DFT (r2SCAN) predicts that nickel rhodium oxide (NiRh$_{2}$O$_{4}$) (space group I4$_{1}$/amd, no. 141) has a magnetization M of 0.0 μB/atom.

DFT (r2SCAN) predicts that MgB$_{2}$C$_{2}$ (space group Pnnm, no. 58) has a magnetization M of 0.0 μB/atom.

DFT (r2SCAN) predicts that La4Cu2O (space group I4/mmm) has a magnetization M of 0.0 μB/atom.

r²SCANh predicts that LiPbF5 (space group C2/c) has a magnetization M of 0.0 μB/atom.